DFT results

Ba2CuZn (P63/mmc, No. 194), (10-10) surface, 3.9 Å film; HSE06; work function Φ: 2.69 eV
Ca2Pd6Sn (P-3m1, No. 164), (0001) surface, 11.9 Å film; r2SCAN+D3(BJ)+SOC; work function Φ: 4.53 eV
LaScP2 (R-3m, No. 166), (11-20) surface, 11.9 Å film; LDA; work function Φ: 3.83 eV
Fe4Pt2Pd3 (C2/m, No. 12), (1 0 0) surface, 8.0 Å film; HSE06; work function Φ: 4.23 eV
TiCoP (Pnma, No. 62), (0 0 1) surface, 10.2 Å film; HISS; work function Φ: 3.51 eV
Ti3Sn (I4/mmm, No. 139), (1 0 0) surface, 8.0 Å film; r2SCAN+D3(BJ); work function Φ: 4.10 eV
Ta5Mo4Pt (P4/mmm, No. 123), (1 0 1) surface, 6.3 Å film; PBEsol; work function Φ: 3.79 eV
AuBi2Sb (R-3m, No. 166), (10-10) surface, 6.2 Å film; HISS (remark: doubtful); work function Φ: 4.61 eV
Ti2MoAu (P4/mmm, No. 123), (1 1 0) surface, 6.8 Å film; r2SCAN; work function Φ: 4.36 eV
La3GeN (P4/mbm, No. 127), (1 0 0) surface, 10.5 Å film; PBEsol; work function Φ: 2.07 eV
Ti6MnP2 (P-62m), (10-10) surface, 17.6 Å film; r2SCAN (remark: doubtful); work function Φ: 3.57 eV
TiPd7 (I4/mmm), (100) surface, 7.7 Å film; HSE06; work function Φ: 4.76 eV
Pt2NiAg (P4/mmm, No. 123), (1 1 0) surface, 3.9 Å film; r2SCAN (remark: doubtful); work function Φ: 5.12 eV
LaAg2Zn (R-3m), (11-20) surface, 4.6 Å film; r2SCAN; work function Φ: 3.62 eV
Ti3Rh4Au (R-3m, No. 166), (10-10) surface, 3.8 Å film; PBEsol; work function Φ: 4.31 eV
GdPdSb (P63mc), (10-10) surface, 11.8 Å film; r2SCAN; work function Φ: 4.43 eV
Ti3In2 (R-3m, No. 166), (10-11) surface, 7.8 Å film; HSE06 (remark: doubtful); work function Φ: 4.11 eV
Nb4InC2P (P-6m2), (11-20) surface, 6.4 Å film; r2SCAN; work function Φ: 3.84 eV
Hf2Zr3Se4Te6 (Cm, No. 8), two-dimensional (2D) nanosheet, 2 layers; vdW-DF3-opt2; work function Φ: 5.10 eV
Nb3WMo2 (Cmmm, No. 65), (1 0 0) surface, 4.5 Å film; HSEsol (remark: doubtful: the cells may differ in a second way, such as a distortion that only some of them made, so their differences needn't come from the stated change); work function Φ: 4.49 eV
AuZn5 (P-62m, No. 189), (10-10) surface, 4.1 Å film; vdW-DF-C09; work function Φ: 3.20 eV
Ag4Al7 (C2/m), (001) surface, 19.7 Å film; BEEF-vdW; work function Φ: 4.47 eV
La2IrRhB2N2 (P-4m2), (001) surface, 22.5 Å film; rev-vdW-DF2; work function Φ: 2.36 eV
NbCoB2 (Pnma, No. 62), (0 1 0) surface, 7.9 Å film; HISS; work function Φ: 4.52 eV
Rh4Pt5 (I4/mmm, No. 139), (1 0 0) surface, 8.2 Å film; TASK; work function Φ: 4.24 eV
ThSe (thorium monoselenide) (Pm-3m, No. 221), (1 1 0) surface, 20.4 Å film; PBEsol; work function Φ: 2.68 eV
V2MoAu (P4/nmm, No. 129), (0 0 1) surface, 12.3 Å film; BEEF-vdW; work function Φ: 5.05 eV
Zn2Al7 (P-31m, No. 162), (10-10) surface, 12.7 Å film; HSE06; work function Φ: 4.13 eV
Fe2Si (diiron silicide) (P-3m1, No. 164), (11-20) surface, 3.9 Å film; PBEsol+SOC; work function Φ: 4.80 eV
Ni5Ga2Si (I4/mmm, No. 139), (1 0 0) surface, 7.3 Å film; PBEsol; work function Φ: 4.83 eV
CaCo4Sn6, (001) film, about 9 Å thick (on the ordered crystal's own axes), with Pb for the outermost Sn; PBEsol; work function Φ: 4.28 eV
SrIrBN (P4/nmm, No. 129), (1 0 0) surface, 13.1 Å film; r2SCAN; work function Φ: 3.54 eV